Task: estimate the GGA-PBE result for a neutral S vacancy defect (site 1 of 3) in trigonal ordered ZnS0.5Se0.5 (#156) (48-atom cell, from the pure elements) (remark: doubtful: it includes the strain energy of another functional's geometry).
Answer: defect formation energy 3.22 eV

Task: estimate the r²SCAN result for a neutral Ti vacancy defect in half-Heusler TiCoSb (#216) (24-atom cell, from the pure elements).
Answer: defect formation energy 3.71 eV

Q: What does GGA-PBE give for a neutral Ni vacancy defect (site 2 of 2) in tetragonal Ni3Si (#123) (under +2% of biaxial strain in the (001) plane, 32-atom cell, Si-rich)?
A: The defect formation energy is 1.00 eV.

Task: estimate the GGA-PBEsol result for a neutral H interstitial defect in orthorhombic TaWN2 (#25) (24-atom cell, from the pure elements) (remark: doubtful: it includes the strain energy of another functional's geometry).
Answer: defect formation energy 1.39 eV

Task: estimate the GGA-PBEsol result for the neutral Ga self-interstitial in wurtzite GaAs (36-atom cell, As-rich).
Answer: defect formation energy 2.60 eV

Q: What does r²SCAN give for a neutral Ti vacancy defect in rutile TiO2 (#136) (24-atom cell, O-rich) (remark: doubtful: it includes the strain energy of another functional's geometry)?
A: The defect formation energy is 5.93 eV.

Q: What does GGA-PBE give for neutral antisite Li on the Ta sublattice in LiNbO3-type LiTaO3 (40-atom cell, from the pure elements) (remark: doubtful: it includes the strain energy of another functional's geometry)?
A: The defect formation energy is 13.57 eV.

Task: estimate the PBE+D3(BJ) result for a neutral H interstitial in AgInI4 (P2/m) (24-atom cell, from the pure elements).
Answer: defect formation energy 1.03 eV

Task: estimate the SevenNet-0+D3(BJ) (machine-learned potential) result for a neutral H interstitial defect in gamma-LiBO2 (32-atom cell, from the pure elements).
Answer: defect formation energy 2.91 eV

Q: What does GGA-PBEsol give for the neutral Ni self-interstitial in rhombohedral Zr2PtNiSn2 (#160) (24-atom cell, from the pure elements)?
A: The defect formation energy is 0.58 eV.

Task: estimate the PET-MAD-S 1.6 (machine-learned potential) result for a neutral Pd vacancy defect (site 1 of 3) in vysotskite (PdS) (32-atom cell, Pd-rich).
Answer: defect formation energy 2.34 eV

Q: What does revTPSS give for a neutral Pd vacancy (11-fold site) in Pd2As (P31m) (27-atom cell, As-rich) (remark: doubtful: it includes the strain energy of another functional's geometry)?
A: The defect formation energy is 0.38 eV.

Task: estimate the PET-OMat-S (machine-learned potential) result for a neutral Zr vacancy defect in perovskite BaZrS3 (40-atom cell, from the pure elements).
Answer: defect formation energy 6.68 eV

Task: estimate the vdW-DF-cx result for neutral antisite Te on the Zn sublattice in rhombohedral ordered Cd0.75Zn0.25Se0.25Te0.75 (#160) (32-atom cell, from the pure elements) (remark: doubtful: it includes the strain energy of another functional's geometry).
Answer: defect formation energy 2.00 eV

Task: estimate the GGA-PBEsol result for neutral antisite Nb on the Al sublattice (site 1 of 5) in trigonal NbMoAl10 (#149) (36-atom cell, from the pure elements).
Answer: defect formation energy 0.28 eV

Task: estimate the r²SCAN result for a neutral Cd vacancy defect (site 3 of 3) in rhombohedral Cd5ZnSe6 (#146) (24-atom cell, from the pure elements) (remark: doubtful: it includes the strain energy of another functional's geometry).
Answer: defect formation energy 4.01 eV